formula, space group, method, result, experiment
LaMnBiO, P4/nmm, r2SCAN+rVV10, ρ_calc 7.86 g/cm^3; signed distance to the hull of all other phases (positive above) -41 meV atom⁻¹; cohesive energy per atom 5.18 eV/atom, -
tetragonal CuO, "I4/mmm, tetragonal", DFT-PBE, ΔEf -0.41 eV/atom, CuO (C2/c): formation enthalpy -0.804 eV/atom (298 K)
IrTeCl, P3m1, DFT-r2SCAN, ρ_calc 7.75 g/cm^3; signed distance to the hull of all other phases (positive above) 41 meV atom⁻¹; cohesive energy per atom 4.02 eV/atom, -
monoclinic Pb3Se2Br2, "C2/m, monoclinic", HSEsol, atomic volume 34.1 A^3/atom, -
CsLiAlF5, P-6m2, DFT-r2SCAN, ρ_calc 3.19 g/cm^3; signed distance to the hull of all other phases (positive above) 107 meV atom⁻¹; cohesive energy per atom 4.72 eV/atom, -
orthorhombic KLiCd2Bi2, "Amm2, orthorhombic", DFT-r2SCAN, atomic volume 31.6 A^3/atom, -
rhombohedral Na3VO3S, "R3c, rhombohedral", DFT-r2SCAN, atomic volume 15.9 A^3/atom, -
rhombohedral NaLi2Zn3P3, "R3m, rhombohedral", r2SCAN+rVV10, atomic volume 15.6 A^3/atom, -